Simulation summary

trigonal ordered ZnSe0.5Te0.5 (P3m1, No. 156), under uniaxial strain of +3% in the [0001] direction / GW (G₀W₀@PBEsol) / calculated band gap E_g 0.99 eV; vs measured: unstrained ZnSe0.5Te0.5 (alloy, F-43m): band gap 2.12 eV
scheelite-type hafnium germanate, 5 GPa / LDA / calculated band gap E_g 4.28 eV
rhombohedral ScFeO3 (R3m, No. 160) / PBEsol / calculated band gap E_g 0.00 eV
Y3In5N8 (Cmm2) / HSE06@PBE / calculated band gap E_g 2.06 eV